- IrAg2Zn8 (space group Immm): DFT-r2SCAN energy width ΔE of the hyperbolic window 0.00 eV, ⟨ε_2^inter⟩ (800–2500 nm) 33
- ZrTiAs2 (space group P-6m2, hexagonal): DFT-r2SCAN energy width ΔE of the hyperbolic window 0.00 eV, ⟨ε_2^inter⟩ (800–2500 nm) 38
- Ca3RuGa3 (space group C2/m, monoclinic): DFT-r2SCAN energy width ΔE of the hyperbolic window 0.00 eV, ⟨ε_2^inter⟩ (800–2500 nm) 29
- LaMg6Ni6 (space group Immm, orthorhombic): DFT-r2SCAN energy width ΔE of the hyperbolic window 0.00 eV, ⟨ε_2^inter⟩ (800–2500 nm) 48